Simulation summary

With DFT-PBE, we obtain for ZrTa3C4 (P4/mmm) a magnetic moment of 0.00 μB/atom.

Calculations on Nb2CuBe2 (P4/mbm) with DFT-r2SCAN yield a magnetic moment of 0.00 μB/atom.

With DFT-r2SCAN, we obtain for SrTiGe3 (P63/mmc) (remark: the magnetic order is undecided) a magnetic moment of 0.02 μB/atom.

Calculations on pekovite (SrSi2B2O8) with r2SCAN+rVV10 yield a magnetic moment of 0.00 μB/atom.

With DFT-HSE06, we obtain for cubic PbF2 a magnetic moment of 0.00 μB/atom.

With DFT-PBEsol, we obtain for BaMg2Hg2 (I4/mmm) a magnetic moment of 0.00 μB/atom.

With DFT-r2SCAN, we obtain for TlCuO (I-4m2) a magnetic moment of 0.00 μB/atom.

Calculations on Rb2YbBeI6 (Cmc21) with DFT-r2SCAN yield a magnetic moment of 0.00 μB/atom.

Calculations on Rb2PtF6 (P-3m1) with DFT-r2SCAN yield a magnetic moment of 0.00 μB/atom.

With r2SCAN+rVV10, we obtain for LuYSb2 (R-3m) a magnetic moment of 0.00 μB/atom.

With vdW-DF-cx, we obtain for rock salt AgBr (Fm-3m) a magnetic moment of 0.00 μB/atom.

With r2SCAN+U, we obtain for CoVO4 (R-3) a magnetic moment of 0.00 μB/atom.

Calculations on LuZrGe (P4/nmm) with DFT-r2SCAN yield a magnetic moment of 0.00 μB/atom.

With rev-vdW-DF2, we obtain for CaSbS2I (C2/m) a magnetic moment of 0.00 μB/atom.

With r2SCAN+rVV10, we obtain for RbTl2Cr3O12 (C2/m) a magnetic moment of 0.00 μB/atom.

Calculations on KCu4As (Cmcm) with r2SCAN+rVV10 yield a magnetic moment of 0.00 μB/atom.

With DFT-r2SCAN, we obtain for Hf3Ni4Bi4 (P-43m) a magnetic moment of 0.00 μB/atom.

With r2SCAN+rVV10, we obtain for TiSiS4 (C2/m) a magnetic moment of 0.00 μB/atom.

With DFT-r2SCAN, we obtain for Y4MgGe3 (P-31m) a magnetic moment of 0.00 μB/atom.

With r2SCAN+rVV10, we obtain for K2Na2SrP2 (R-3m) a magnetic moment of 0.00 μB/atom.

With DFT-r2SCAN, we obtain for Y3Pd2Pt4In3 (I4/mmm) a magnetic moment of 0.00 μB/atom.

Calculations on VSiAs (P4/nmm) with DFT-r2SCAN yield a magnetic moment of 0.00 μB/atom.

With r2SCAN+D4, we obtain for Ti3H5Se8 (P-1) (remark: the magnetic order is undecided) a magnetic moment of 0.05 μB/atom.

With DFT-r2SCAN, we obtain for CuZn3 (Pnma) a magnetic moment of 0.00 μB/atom.